Calculated properties

CuSc3O6 (space group P-31m, No. 162) by r2SCAN → maximum local magnetic moment 0.95 μB, μ_0M 0.00 T, energy of the lowest non-ferromagnetic order relative to the ferromagnetic state -3 meV per magnetic atom
BaHg3Fe2Os2O12 (space group Pn-3) by HSE06 → theoretical energy gap 1.78 eV
spessartine garnet Mn3Al2Si3O12 by r2SCAN+U → heat of formation -2.90 eV per atom; vs lab value: formation enthalpy = -5693.6 kJ/mol (spessartine, 298 K)
Mn4Co8Si3B (space group Pm-3m, No. 221) by r2SCAN → modulus of rigidity 121 GPa, elastic modulus 312 GPa
Li(CF4)3(PF6) (space group P-1, No. 2) by r2SCAN+rVV10 → E_latt 155.9 kJ mol⁻¹
SrIrGa (space group P4/nmm, No. 129), start: HSE06 by G0W0 from HSE06 with spin-orbit coupling → class margin from G₀W₀ quasiparticle energies 0.36 eV, E_inv (G0W0, negative for inverted bands) 0.36 eV, lasting inversion energy from one-shot GW 0.36 eV
Ba3Sn3N4 (space group P-1) by r2SCAN → cell volume per atom 25.6 Å3/atom
Zr6AlGe (space group C2/m, No. 12) by r2SCAN → magnetization M 0.00 Bohr magnetons per atom